DFT results

La2Sc3 intermetallic in R-3m, No. 166, Lu-on-Sc substitution (next to 3 La and 9 Sc), site fraction 1/21; GGA-PBEsol; substitution energy 0.0 eV
delafossite AgAlO2 in R-3m, No. 166, Cd-on-Ag substitution, site fraction 1/7; GGA-PBEsol; substitution energy 0.2 eV
MgZn2O3 (magnesium zinc oxide) in P3m1, No. 156, Li-on-Zn substitution (site 4 of 4), site fraction 1/16; PET-OMat-S (machine-learned potential); substitution energy -0.1 eV
ordered Sn0.5GeSi1.5N4 in Imm2, No. 44, P-on-N substitution (next to 2 Ge and 2 Si), site fraction 1/16; r²SCAN; substitution energy 3.6 eV
ordered Hf0.5Ti0.5Se1.5Te0.5 in P3m1, No. 156, Bi-on-Te substitution, site fraction 1/4; r2SCAN+D3(BJ); substitution energy 1.4 eV
zircon (ZrSiO4), S-on-O substitution, site fraction 1/32; GGA-PBEsol (remark: doubtful: the cell isn't fully relaxed); substitution energy 5.1 eV
AuIn2 intermetallic in P31m, No. 157, Pd-on-Au substitution (site 1 of 2), site fraction 1/9; GGA-PBEsol; substitution energy -0.6 eV
BeHgS2 in P-4m2, Al substituting for Hg, 1 in 8; GGA-PBEsol; substitution energy -0.7 eV